Calculated properties

[PBE+U] Rb3Mg2NiF9 (P63/mmc): volume = 15 Å³/atom
[PBE+SOC] tin(II) oxide (SnO), nanosheet: calculated smallest direct gap = 3.323 eV
[rigid-ion Morse (force field)] BaSr2Ti3O9 (P-3m1): bulk modulus = 166 GPa
[MACE-MPA-0 (machine-learned potential)] MgPbO2, sheet (remark: without LO-TO splitting): highest zone-center phonon = 535 cm-1
[PET-OMAD-S+D3(BJ) (machine-learned potential)] trigonal InAlSb2 (P3m1, no. 156), +1% biaxial strain parallel to (0001) (remark: without LO-TO splitting): highest zone-center phonon = 306 cm-1
[MACE-MPA-0 (machine-learned potential)] trigonal SnSiGe2 (P3m1, no. 156), +1.5% [1-100] uniaxial strain: volume = 25 Å³/atom
[SevenNet-l3i5 (machine-learned potential)] orthorhombic HfZr2TaMo2 (Imm2, no. 44): bulk modulus = 167 GPa
[PBE0@PBE] orthorhombic NaH2AlCO5 (Imma, no. 74): calculated band gap = 7.9 eV